HSE06 on r2SCAN geometries predicts that an In atom (bonded to 6 O; 3.56 Å from the defect) at an O vacancy (charge +2; the missing O was bonded to 3 In and 1 Zn; nearest metals Zn at 2.1 Å, In at 2.2 Å, In at 2.3 Å, In at 2.3 Å and Ga at 3.4 Å) in amorphous In-Ga-Zn oxide (In:Ga:Zn = 10:1:1) (remark: such values missed their lab check, which had only other elements; a learned potential made the glass) has a ¹¹⁵In nuclear quadrupole coupling constant (C_Q) of 139 MHz.

r2SCAN with semicore states predicts that an In atom (bonded to 5 O at 2.09 to 2.35 Å) in a-In–Ga–Zn–O with cation ratio In:Ga:Zn = 4:2:3 (defect-free quenched configuration #2) (remark: such values missed their lab check, which had only other elements; a learned potential made the glass) has a ¹¹⁵In nuclear quadrupole coupling constant (C_Q) of -191 MHz.